| formula | space group | system | method | remark | result |
|---|---|---|---|---|---|
| α-cristobalite SiO2(101) with a single-silanol density of 4.9 nm⁻² | - | band of the C-O stretch of CO bonded to Ru (the higher in wavenumber of 2 such; one mode per cell) at the reacting site after the step Ru(chd)(CO)3 → Ru(chd)(CO)2* + CO (chd = 1,3-cyclohexadiene), 1.6 nm² cell | rev-vdW-DF2 | such values missed their lab check in r2SCAN+rVV10; the product may have lower forms | harmonic normal-mode frequency 1942 cm-1 |
| adsorbed CH3NC(CH3)NCH2 → adsorbed CH3NC(CH2)NCH2 + adsorbed H on η2-CuAl(001) with Al/Cu termination, lattice axes labelled so that b < c < a | - | - | r2SCAN+rVV10//rev-vdW-DF2 | not checked against measurements | energy of reaction with all species adsorbed separately 0.81 eV |
| fluorine-terminated m-ZrO2(-111) with a F surface density of 18.0 nm⁻² | - | reaction Zr* + F* + SiCl4(g) → ZrCl* + SiFCl3(g) at a top Zr atom (originally bonded to 6 F; already out on the surface, 6.4 Å from its lattice site), in a rebuilt form of the surface, 1.33 nm² cell | RPBE//r2SCAN+rVV10 | not checked against measurements; the surface has many rebuilt forms, and lower ones may exist; the surface is metastable, as it has a lower form | reaction energy for uptake of the ligand -0.14 eV |
| β-Si3N4(0001) functionalized with NH2 at 6.0/nm² and NH at 6.0/nm² | - | band of the antisymmetric Si-N stretch of NH2 bonded to two Si (mixed with the bend of NH bonded to two Si; 2 modes per cell) at the reacting site after the step N-MoF5* + N2H4 → N-MoF4(NHNH2)* + HF (earlier: MoF6 binds at N-H and loses F as HF; one surface proton had also moved), 1.5 nm² cell | r2SCAN+rVV10 | the product may have lower forms | average length of the bonds undergoing the stretching vibration 1.829 Å; longitudinal Cartesian force constant between the bonded atoms 9.7 eV/Å² |
| Cl_O in a-Ga2O3 | - | at an O site originally bonded to Ga at 1.86 Å, Ga at 1.86 Å, Ga at 1.89 Å | DD-PBE0 | a learned potential made the glass; not checked against measurements; one site in one model; one of its charges may have a lower form; may include the glass's own relaxation; includes a lasting rearrangement of the glass | (−1/+1) level's depth below the conduction band minimum 0.36 eV |
| Co(CH2CHCH2)(CO)3 adsorbed on Co/Si-terminated CoSi(100) precovered with 6.4 Cl per nm² | - | 1.56 nm² cell | optB88-vdW//rev-vdW-DF2 | the same calculation in rev-vdW-DF2 missed its lab check on clean surfaces; the surface itself rearranges; the layer rearranges into a higher form than its reference, and a lower one may exist; an adsorbed state may be short-lived | change in adsorbate binding energy from the clean surface (positive = weakened, negative = strengthened) 1.26 eV |
| dissociation of Mo(NH3)(PF3)5* into Mo(NH3)(PF3)4* and PF3* on Mo/N-terminated β-Mo2N(001) | - | - | harmonic transition-state theory on rev-vdW-DF2 | this method missed its lab check on barriers; a lower path, on which other bonds change too, may exist; only an estimate, as no saddle converged | log₁₀ of the forward rate constant k_f (s⁻¹) at 200 °C 0.7; log₁₀ of the forward rate constant k_f (s⁻¹) at 300 °C 3.1; log₁₀ of the forward rate constant k_f (s⁻¹) at 400 °C 4.8; log10 of the reverse rate coefficient in s⁻¹ per surface site at 300 °C, for unit coverages of the reacting species -11.8 |
| HfO2 | Pca21 | Ti on Hf's site next to Zr on Hf's site, charge -2, spin 1, about C1 symmetry, nucleus: Hf with 7 O at 2.06 to 2.23 Å, 3.38 Å from the atom with the most spin | DFT-HSE06 | hardly checked against measurements for such a metal; the electron may be partly the host's own; the isotropic part lacks core polarization | ¹⁷⁷Hf principal hyperfine coupling constant (smallest in magnitude) 3.31 MHz; ¹⁷⁷Hf A-tensor eigenvalue of intermediate magnitude 3.53 MHz; principal component of A(¹⁷⁷Hf) with the largest absolute value 3.76 MHz |